First-principles data

Task: estimate the optB88-vdW result for LiCa₂Mg₃Au₆ [Cmmm, no. 65] (remark: doubtful: it includes the strain energy of another functional's geometry).
Answer: ΔE_mix vs. P4/mmm CaMgAu₂ and P4/mmm LiMgAu₂ 14.52 meV per atom